Crystal; Space group; Theory; Remark; net magnetic moment μ [μB per atom]
HgF2; P-62m; r2SCAN+D4; -; 0.00
zirconium thallium antimonide (Zr5TlSb2); I4/mcm; r2SCAN+rVV10; -; 0.00
Cl2Pd2Te; Ibam; PBE; -; 0.00
B2BaS4; P4/nbm; r2SCAN; -; 0.00
ordered Na0.5Li0.5AsS2; Pc; r2SCAN; -; 0.00
yttrium gallium oxide (YGaO3); R3c; r2SCAN; -; 0.00
praseodymium cobalt scandium oxide (Pr2CoScO6); P2_1/c; r2SCAN; 4f moments left out; 0.00
CrNiB2; Amm2; r2SCAN; -; 0.16
F4In2OZr; Pnma; r2SCAN+rVV10; -; 0.00
barium hydroxide iodide; R3m; r2SCAN; -; 0.00
NaH; P63/mmc; r2SCAN+rVV10; -; 0.00
F2NbS2; P-1; r2SCAN+rVV10; -; 0.00
CsCl-type LuPd; Pm-3m; PBE; -; 0.00
Ca3H4N2; R-3m; r2SCAN+rVV10; -; 0.00
Zn4TeCl6; P63mc; r2SCAN+rVV10; -; 0.00
strontium lead arsenide (SrPb2As2); R-3m; r2SCAN+rVV10; -; 0.00
sodium triborate; Cm; r2SCAN+rVV10; -; 0.00
TiPd3; I4/mmm; r2SCAN; -; 0.00
intermetallic LuAg4; I4/m; r2SCAN; -; 0.00
LiSn2As3O12; Cmm2; r2SCAN+rVV10; -; 0.00
cesium calcium cobalt hydride (CsCaCoH6); F-43m; r2SCAN; -; 0.00
Ba3Br2O4Te; Amm2; r2SCAN+rVV10; -; 0.00
iridium platinum boride (IrPtB); P-3m1; r2SCAN+D4; -; 0.00
lithium palladium arsenide (Li2PdAs); F-43m; r2SCAN; -; 0.00
Mg4Pt4Ag2Ge5; I-4; PBEsol; -; 0.00
LaNaOS; P4/nmm; r2SCAN+rVV10; -; 0.00
scandium zirconium sulfide (Sc2Zr3S7); C2/m; PBEsol; -; 0.00
intermetallic SrHgSn; P6_3mc; r2SCAN; -; 0.00
calcium zirconium tantalum nitride (CaZrTa2N4); P-3m1; PBEsol; -; 0.00
α-P3N5; C2/c; HSE06; -; 0.00
cubic sodium tetraselenophosphate; I-43m; HSE06; -; 0.00
NiRhIr6; Fm-3m; r2SCAN; -; 0.34